Formula, System, Method, Remark, ΔE_TS (vs. separated reactants) [eV], Activation energy E_a referenced to the adsorbed state [eV], "E_TS(inhibited) − E_TS(uninhibited), each at its best site [eV]"
"OH-terminated wz-CoO(0001), 5.7 bridge-bonded OH per nm², a model for cobalt's native oxide", "reaction HfCl4 → HfCl3* + Cl* at a full inhibitor layer of butanethiol (bound by BuSH + OH* → C4H9S* + H2O; 5.7 per nm²), simulation cell cross-section 1.40 nm²", rev-vdW-DF2//r2SCAN+rVV10, "not checked against measurements; a structure isn't fully relaxed; from a constrained structure, not a true saddle; this method nearly closes the oxide's gap", 2.98, 3.25, 5.32